Simulation summary

1. CaInBr$_{3}$ in Cmcm: DFT-r2SCAN heat of formation -1.8 eV/atom
2. Rb$_{2}$LiBi in Cmcm, -1% isotropic strain within the (001) plane: DFT-HSE06 theoretical VBM–CBM gap 0.8 eV
3. mercury sulfide (HgS) in R3m: DFT-HSE06 theoretical VBM–CBM gap 0.4 eV [measured: HgS (red HgS, P3121): band gap 2.1 eV]
4. YCo$_{2}$SiP in I4mm: r2SCAN+rVV10 heat of formation -1.0 eV/atom
5. Mn$_{2}$CoIn in F-43m, -0.5% isotropic strain within the (111) plane: DFT (LDA) (remark: not the ground state) mean density of states in a window of roughly ±0.2 eV centred on E$_{F}$ 0.897 states/eV per atom, average Fermi velocity 2.622 10⁵ m/s, DOS spin polarization near E$_{F}$ -39.35 %, maximum local spin moment 3.273 μ_B
6. Rb$_{2}$AgTlI$_{4}$ in P2/m: r2SCAN+rVV10+SOC mean atomic volume 41 Å³/atom
7. ordered Cs$_{0.5}$Li$_{2.5}$Bi in P3m1: PBEsol+D3(BJ) mean atomic volume 26 Å³/atom
8. Cd3Zn2S5 in I-4m2: DFT-PBEsol lowest optical-branch frequency at the BZ center (negative for an imaginary mode) 44.18 1/cm, directionally averaged lattice thermal conductivity κ$_{L}$ at 300 K 10.21 W/(m K), phonon thermal conductivity κ$_{ph}$ in the plane normal to c at 300 K 11.20 W/(m K), directionally averaged lattice thermal conductivity at 300 K without isotope scattering 10.72 W/(m K)
9. MgMn$_{2}$NAs in Cmcm: DFT-HSE06 (remark: doubtful: a missing or small moment may come from starting with too little spin, or none) mean atomic volume 12 Å³/atom
10. C40 niobium digermanide: DFT (LDA) (remark: doubtful: the average over energy may be far from the value at the Fermi level itself, and can even change the other way) mean density of states in a window of roughly ±0.2 eV centred on E$_{F}$ 0.408 states/eV per atom
11. thallium bismuth telluride (TlBiTe$_{2}$) in R3m: BEEF-vdW (remark: without LO-TO splitting) ω$_{max}$(Γ) 111 1/cm
12. BaMg$_{3}$La$_{2}$ in P4/mmm, uniaxial strain ε = -4.5% along [110]: DFT-PBEsol mean atomic volume 32 Å³/atom